DFT results

Task: estimate the SevenNet-0 (machine-learned potential) result for the (010) cadmium metavanadate surface in C2/m (7.2 Å thick film).
Answer: E_surf 0.45 J/m2

Task: estimate the DFT-PBE result for the (10-10) surface of Ti3CN2 in P-3m1 (7.8 Å film) (remark: doubtful: it includes the strain energy of another functional's geometry).
Answer: E_surf 3.07 J/m2

Task: estimate the DFT-PBEsol result for the (010) TiGeO₄ surface in Cmmm (9.6 Å thick film).
Answer: E_surf 1.14 J/m2

Q: What does MACE-MPA-0 (machine-learned potential) give for the (100) surface of Li3Mg2 in C2/m (7.2 Å film)?
A: The E_surf is 0.71 J/m2.

Task: estimate the PET-OMAD-S (machine-learned potential) result for the (100) surface of CsScF4 in I-4m2 (12.2 Å film).
Answer: E_surf -0.11 J/m2

Task: estimate the DFT-PBEsol result for the (001) FeSi-type cobalt monosilicide surface (8.8 Å thick film).
Answer: E_surf 2.26 J/m2

Task: estimate the PET-MAD-S 1.6 (machine-learned potential) result for a (110)-oriented surface of rubidium potassium scandium hydride Rb₂KScH₆ in Fm3̄m (6.5 Å thick film).
Answer: E_surf 0.36 J/m2

Task: estimate the optB88-vdW result for the (010) surface of HfTiO4 in P21/m (5.8 Å film) (remark: doubtful: it includes the strain energy of another functional's geometry).
Answer: E_surf 0.48 J/m2

Q: What does DFT-PBE give for the (112̄0) InGaNAs surface in P3m1 (5.6 Å thick film)?
A: The E_surf is 0.07 J/m2.

Q: What does SevenNet-l3i5 (machine-learned potential) give for a (110)-oriented surface of indium aluminum phosphide InAlP₂ in Pmc2₁ (10.4 Å thick film)?
A: The E_surf is 0.65 J/m2.

Q: What does r2SCAN+rVV10 give for the (010) Hf₄CN surface in Cmmm (3.8 Å thick film) (remark: doubtful: it includes the strain energy of another functional's geometry)?
A: The E_surf is 2.54 J/m2.

Task: estimate the PW91 result for the (110) surface of YSc4N5 in I4/mmm (4.6 Å film) (remark: doubtful: it includes the strain energy of another functional's geometry).
Answer: E_surf 1.08 J/m2

Q: What does DFT-PBE give for the (10-10) surface of LuF3 in P-3m1 (10.1 Å film)?
A: The E_surf is 0.35 J/m2.

Q: What does MACE-MPA-0 (machine-learned potential) give for the (110) gallium arsenide surface (6.1 Å thick film)?
A: The E_surf is 0.58 J/m2.
When the (110) surface of GaAs (F-43m) is measured, the surface energy is 0.86 J/m² (zinc-blende, (110) face).

Task: estimate the DFT-r2SCAN result for the (112̄0) sodium lutetium sulfide surface in R3̄m (7.6 Å thick film) (remark: doubtful: it includes the strain energy of another functional's geometry).
Answer: E_surf 0.95 J/m2

Q: What does DFT (LDA) give for a (100)-oriented surface of gallium indium aluminum nitride GaInAlN₃ in C2/m (7.5 Å thick film) (remark: doubtful: it includes the strain energy of another functional's geometry)?
A: The E_surf is 2.26 J/m2.

Task: estimate the DFT (LDA) result for the (101̄0) palladium silicide surface in P6̄2m (11.1 Å thick film).
Answer: E_surf 1.88 J/m2

Q: What does PET-OMat-S (machine-learned potential) give for a (100)-oriented surface of strontium platinum germanide SrPtGe₃ in I4mm (6.7 Å thick film)?
A: The E_surf is 0.67 J/m2.

Task: estimate the DFT-PBEsol result for the (001) surface of orthorhombic BaBr2 in Pnma (4.9 Å film).
Answer: E_surf 0.14 J/m2

Task: estimate the DFT-PBE result for the (11-20) surface of Ga5As4Sb in R3m (6.2 Å film).
Answer: E_surf 0.54 J/m2

Q: What does DFT-PBEsol give for the (100) Al₃As₂Sb surface in Imm2 (8.3 Å thick film)?
A: The E_surf is 0.70 J/m2.

Q: What does PET-OMat-S (machine-learned potential) give for a (100)-oriented surface of vanadium tungsten nitride VWN₂ in Imm2 (4.2 Å thick film)?
A: The E_surf is 2.70 J/m2.

Q: What does SCAN give for the (11-20) surface of Pb4CdSTe4 in R3m (8.8 Å film) (remark: doubtful: it includes the strain energy of another functional's geometry)?
A: The E_surf is 0.22 J/m2.

Task: estimate the PET-MAD-S 1.6 (machine-learned potential) result for the (11-20) surface of Zn5S3Se2 in R3m (3.9 Å film).
Answer: E_surf 0.39 J/m2